Simulation summary

C$_5$H$_9$NOS [P2$_1$/c] was studied in r²SCAN+rVV10, where its hole mass (at 2° from c) equals 2.8 m_e, its hole mass (along b) equals 15 m_e and its hole mass (at 2° from the normal to the bc plane) equals 16 m_e.

Within r²SCAN+rVV10, LiTlPbCl6 [P-31c] is found to have a hole mass (in the ab plane) of 1.6 m_e and a hole mass (along c) of 0.79 m_e.

Within r²SCAN+rVV10, MgH$_6$S$_4$O$_{16}$ [P2$_1$/c] is found to have a hole mass (along a) of 5.6 m_e and a hole mass (along b) of 22 m_e.

NaB3O5 [Pna21] was studied in DFT (r2SCAN), where its hole mass (along c) equals 8.3 m_e, its hole mass (along b) equals 28 m_e and its hole mass (along a) equals 33 m_e.

ZnIn$_2$S$_4$ (zinc indium sulfide) [P$\bar{4}$2m] was studied in DFT (r2SCAN), where its hole mass (in the ab plane) equals 1.0 m_e and its hole mass (along c) equals 1.1 m_e.

Within DFT (r2SCAN), YBaLiS$_3$ [Cmcm] is found to have a hole mass (along c) of 0.81 m_e, a hole mass (along b) of 1.2 m_e and a hole mass (along a) of 1.4 m_e.

Within DFT (r2SCAN), MnRbH$_3$ [P6$_3$/mmc] is found to have a hole mass (in the ab plane) of 3.9 m_e and a hole mass (along c) of 16 m_e.

Within r²SCAN+rVV10, VRbOBr$_4$ [C2] is found to have a hole mass (at 9° from c) of 1.8 m_e, a hole mass (at 9° from the normal to the bc plane) of 5.1 m_e and a hole mass (along b) of 17 m_e.

Within DFT (r2SCAN), K3NaRu2O8 [C2/c] is found to have a hole mass (along b) of 5.3 m_e.

Within r²SCAN+rVV10, C13H15ClN2O [P21] is found to have a hole mass (along b) of 4.7 m_e and a hole mass (at 2° from a) of 23 m_e.

Within r²SCAN+rVV10, Au$_2$NaRb$_3$As$_2$ [Pm] is found to have a hole mass (along b) of 2.1 m_e, a hole mass (at 9° from [101]) of 2.2 m_e and a hole mass (at 11° from [10−1]) of 5.6 m_e.

Within DFT (r2SCAN), TlAcSe$_2$O$_6$ [R$\bar{3}$] is found to have a hole mass (in the ab plane) of 2.6 m_e and a hole mass (along c) of 1.1 m_e.

Sr$_5$(PO$_4$)$_3$F (strontium fluorapatite) [P6$_3$/m] was studied in DFT (r2SCAN), where its hole mass (in the ab plane) equals 22 m_e and its hole mass (along c) equals 6.6 m_e.

Within r²SCAN+rVV10, RbBr·H2O [Pmma] is found to have a hole mass (along a) of 2.7 m_e, a hole mass (along b) of 4.5 m_e and a hole mass (along c) of 9.4 m_e.

Within r²SCAN+rVV10, K$_5$OBrCl$_2$ [Immm] is found to have a hole mass (along a) of 0.60 m_e.

Ce$_3$BaK$_2$O$_8$ [R3m] was studied in DFT (r2SCAN), where its hole mass (in the ab plane) equals 3.6 m_e and its hole mass (along c) equals 18 m_e.